First-principles data

ScInN2 (Pmmn), -3% uniaxial strain along [001]
functional: DFT (PBEsol)
remark: without LO-TO splitting
highest zone-center phonon frequency: 595 cm⁻¹